Q: What does ωB97X-D3(BJ) give for IrH(PF3)3 + H2O → IrH2(OH)(PF3)3 (gas phase, oxidative addition)?
A: The reaction entropy at 298 K and 1 bar is -161.9 J/(mol K) and the zero-point contribution to the reaction enthalpy is 6.6 kJ/mol.

Q: What does ωB97X-D3(BJ) give for the protonolysis reaction Ti(NH2)3Cl(g) + NH3(g) → Ti(NH2)4(g) + HCl(g)?
A: The reaction entropy at 298 K and 1 bar is 3.7 J/(mol K) and the zero-point contribution to the reaction enthalpy is -12.9 kJ/mol.

Q: What does ωB97X-D3(BJ) give for the gas-phase ligand exchange ScCp2Cl + SiH3N(CH3)2 → Sc(N(CH3)2)Cp2 + SiH3Cl?
A: The reaction entropy at 298 K and 1 bar is -40.1 J/(mol K) and the zero-point contribution to the reaction enthalpy is -1.0 kJ/mol.

Task: estimate the ωB97X-D3(BJ) result for the gas-phase reaction SiCl3(CH2CH2CH3) + Si(CH3)(OSiH3)3 → SiCl2(CH3)(CH2CH2CH3) + SiCl(OSiH3)3 (second reactant: a molecular model of a methyl; surface modeled: a low-k organosilicate).
Answer: reaction entropy at 298 K and 1 bar 16.0 J/(mol K)